First-principles data

aqueous [Hf(HPO4)(H2PO4)(OH)3(H2O)]²⁻, distorted octahedral, singlet, ligand bound by 2 phosphoryl O, protonated at phosphoryl O ×3; ligand, in any protonation state: phosphate | ωB97M-V/SMD//B3LYP-D4 with no outer waters | lowest Wiberg bond order from Hf to the ligand's phosphoryl O: 0.48 | highest Wiberg bond order from Hf to the ligand's phosphoryl O: 0.57 | lowest Wiberg bond order from Hf to hydroxide: 0.61 | highest Wiberg bond order from Hf to hydroxide: 0.84 | Wiberg bond order from Hf to water: 0.29